Simulation summary

| compound | case | method | remark | Bader charge of Ru (ground state) [e] | Bader charge of Ru (with the core hole, counting its charge) [e] |
|---|---|---|---|---|---|
| pristine ruthenium (0001) substrate | surface Ru atom (bonded to 9 Ru, and to C of the adsorbate; 0.1 Å above the adsorbate-free surface's top heavy atom) beside the adsorbed product of the step Cu(acac)2 → Cu(acac)* + acac*, surface coverage 0.99 nm⁻² | r2SCAN on r2SCAN+rVV10 geometries | the product may have lower forms | 0.07 | -0.22 |